First-principles data

With r2SCAN+rVV10, we obtain for a free-standing (101) film of 8 cation layers cut from polar orthorhombic (Pca21) Hf0.5Zr0.5O2 (polar axis c, Hf and Zr in alternate planes, with 3 HCl taken up on each face per 37 Å² cell) (remark: not checked against measurements; it may have no barrier to the lower form; only metastable) a mean bond length of Cl bound to 1 cation (at the polarization's negative face) of 2.47 Å, a mean Bader charge of Cl bound to 1 cation (at the polarization's negative face) of -0.66 e, an average bond length of 2-fold coordinated Cl at the negative polar surface of 2.59 Å, a mean Bader charge on Cl atoms coordinated to 2 cations on the negatively poled surface of -0.67 e, an average bond length of 3-fold coordinated O at the negative polar surface of 2.10 Å and a mean Bader charge on O atoms coordinated to 3 cations on the negatively poled surface of -1.30 e.